Computed values

[DFT-r2SCAN] Y8Si5As (space group No. 82): shear modulus = 44.6 GPa, Young's modulus = 111 GPa, Poisson ratio = 0.25, density = 4.55 g/cm³, hydrostatic bulk modulus = 73.8 GPa, universal anisotropy index = 0.25
[r²SCAN+rVV10] rubidium zinc scandium chloride (RbZnScCl6) (space group No. 163): electron effective mass = 4.30 m_e